DFT results

Formula & Symmetry & System & Method & Remark & Result \\
\hline
α-quartz silicon dioxide & P3$_2$21, #154 & copper in an interstitial position neighboring a carbon-for-silicon substitution, charge 0, C1 symmetry, local vibrational mode: the highest of 3, mainly a stretch of O-C & PBEsol at r²SCAN's lattice & its lab check passed, but had no case like this & ω$_{harm}$ 1411 cm⁻¹ \\
a-HfO$_2$ (6.7 OH/nm²) & - & band of the bend of OH bonded to two Hf (mixed with the Hf-O stretch of OH bonded to two Hf; symmetric Hf-O stretch of OH bonded to two Hf; the 6th highest in wavenumber of 7 such; one mode per cell) at the reacting site after the step O-HfCl3* + H2O → O-HfCl2(OH)* + HCl (earlier: HfCl4 binds at O-H and loses Cl as HCl), 1.2 nm² per periodic cell & r²SCAN+rVV10 & such values missed their lab check in r2SCAN+rVV10; one small patch, and a learned potential made the glass; the product may have lower forms & harmonic vibrational wavenumber ν̃ 579 cm⁻¹ \\
4H-carborundum & - & vacant silicon site neighboring a phosphorus-for-silicon substitution, 4H polytype, charge -3, Cs symmetry, local vibrational mode: the highest of 3 found about its light atoms, mainly a stretch of C-P & RPBE at r²SCAN's lattice & the defect has a further local mode, which wasn't calculated & ω$_{harm}$ 1018 cm⁻¹ \\
α-Al$_2$O$_3$(0001) (hydroxylated, bridging OH: 15.3 nm⁻²) & - & band of the Al-O stretch of OH bonded to two Al (one mode per cell) at the reacting site after the step O-H* + SiMe3Cl → O-SiMe3* + HCl, 1.4 nm² per periodic cell & DFT-PBEsol & such values missed their lab check in r2SCAN+rVV10; the product may have lower forms; less sure, as it couples to atoms that were held & harmonic vibrational wavenumber ν̃ 645 cm⁻¹ \\